Computed values

Crystal; Space group; Case; Theory; Lattice constant a [Å]; Lattice constant b [Å]; Lattice constant c [Å]; Density [g/cm³]; Mean distance to the nearest neighbour [Å]; Β of the conventional cell [°]
SnSiGe2; Pm; Pm order with 56% unlike pairs; DFT-PBE; 7.246; 4.167; 10.19; 4.726; 2.492; 90.13